DFT results

At the DFT-PBEsol level, Ga2SbS4 in I4/m (+0.8% biaxial strain in the (001) plane) (remark: without LO-TO splitting) shows a top zone-centre optical mode of 384 1/cm. According to DFT-PBEsol, Cd2SnGeP4 in No. 82 has a hole conductivity effective mass (directional harmonic mean) of 0.130 m_e, an isotropic shear modulus μ (Hill approximation) of 33.20 GPa, a Hill Young's modulus EH of 85.85 GPa, an elastic stiffness c11 of 99.55 GPa and an elastic stiffness c12 of 53.59 GPa. According to DFT-PBEsol, HfTi2AlB in No. 123 (remark: without LO-TO splitting) has a top zone-centre optical mode of 702 1/cm. At the SevenNet-0 (machine-learned potential) level, Ba2ZnGe in No. 225 shows an enthalpy of formation of -0.36 eV atom⁻¹. At the PBEsol+D3 level, In3AlS6 in No. 146 shows a mean atomic volume of 20.2 Å³ per atom. According to DFT-PBEsol, ScGaN2 in No. 10 (remark: doubtful) has a low-frequency dielectric constant of 78.2. At the r2SCAN+D3(BJ) level, HgB2C8P8 in P-3m1 shows an enthalpy of formation of 1.11 eV atom⁻¹. At the DFT-r2SCAN level, Sr2SnO2SeS in Cm (-0.5% biaxial strain in the (100) plane) shows a mean atomic volume of 20.6 Å³ per atom. At the PET-OMAD-S+D3(BJ) (machine-learned potential) level, Sb2S2Te in R-3m shows a mean atomic volume of 24.6 Å³ per atom. According to mBEEF, NaCuF2 in No. 166 has a CBM effective mass of 1.18 m_e. According to TM, SnPb3Cl8 in No. 8 (remark: doubtful: it includes the strain energy of another functional's geometry) has an alloy formation enthalpy from the P21/m parent compounds PbCl2 and SnCl2 of 1.881 meV atom⁻¹. At the PET-OMat-S (machine-learned potential) level, Cu5In in No. 12 (biaxially strained by -1.5% in the (001) plane) shows a mean atomic volume of 13.2 Å³ per atom. At the PET-MAD-S 1.6 (machine-learned potential) level, Mg2AlSn in No. 139 shows a compression modulus of 52 GPa. According to DFT-r2SCAN, MgLa2 in No. 63 has a density of states N(E) averaged over approximately EF ± 0.2 eV of 1.112 states/eV per atom. According to PET-OMAD-S (machine-learned potential), Hf3ZrN4 in No. 25 has an isotropic shear modulus μ (Hill approximation) of 152.0 GPa, a Hill Young's modulus EH of 377.0 GPa, a ν_VRH of 0.240, a polycrystalline longitudinal sound velocity of 5.990 km s⁻¹, a speed of sound (shear waves, polycrystal) of 3.503 km s⁻¹ and a θD from the mean sound velocity of 513.3 K. According to PET-OMat-S (machine-learned potential), LaRuGeSi2 in No. 42 has a mean atomic volume of 19.0 Å³ per atom. According to DFT-r2SCAN, Nb2V2C3 in R3m has a mean atomic volume of 11.2 Å³ per atom. According to CAM-B3LYP, ScIn2AlN4 in No. 82 has a calculated Eg^dir of 5.932 eV. According to Tersoff (force field), GeSi3 in R-3 (+0.5% uniaxial strain along [0001]) has a strain energy per atom of 0.167 meV atom⁻¹ and a σ_uniaxial (tensile > 0) of 0.562 GPa. According to DFT-HSE06, Pt5Ga in No. 65 has a lowest zone-centre optic mode frequency (negative when imaginary) of 86.79 1/cm. According to DFT-r2SCAN, CaHgCl2 in No. 166 (+2.25% shear deformation between [0001] and [11-20]) has a lowest zone-centre optic mode frequency (negative when imaginary) of 15.26 1/cm, an average high-frequency dielectric constant of 3.106 and a mean long-wavelength refractive index of 1.762. According to N12, Ag2Ru5 in No. 139 has an enthalpy of formation of 0.23 eV atom⁻¹. At the r2SCAN+D3(BJ) level, B2BrI5 in No. 6 (remark: doubtful) shows a hole conductivity effective mass (directional harmonic mean) of 1.636 m_e. According to DFT-PBEsol, SrNiMnZn in R3m has a net magnetic moment μ of 0.84 μB per atom. At the MACE-MPA-0 (machine-learned potential) level, perovskite YRuO3 (biaxially strained by +0.8% in the (010) plane) shows a lowest zone-centre optic mode frequency (negative when imaginary) of 61.87 1/cm. According to mTASK, In5Ga2P5As2 in R3m (at 3 GPa) has a calculated VBM–CBM gap of 1.25 eV. According to BLYP, Ba2AuO2Br in No. 166 (remark: without LO-TO splitting) has a top zone-centre optical mode of 531 1/cm. At the DFT-HSE06 level, PdPtAgS3 in No. 12 shows an enthalpy of formation of -0.41 eV atom⁻¹. At the DFT-PBEsol level, MgSnO3 in No. 167 shows a lowest zone-centre optic mode frequency (negative when imaginary) of -211.3 1/cm, an average high-frequency dielectric constant of 4.157, a mean long-wavelength refractive index of 2.039 and a ne − no of 0.053. At the vdW-DF2 level, ZrVBr6 in No. 162 (at 3 gigapascals) shows a net magnetic moment μ of 0.00 μB per atom. According to DFT-r2SCAN, K2NaAg3Sb2 in No. 166 has a mean atomic volume of 29.9 Å³ per atom. According to DFT-r2SCAN, CsFeF6 in No. 166 (remark: doubtful: two programs disagree under PBEsol) has a maximum local spin moment of 2.410 μ_B.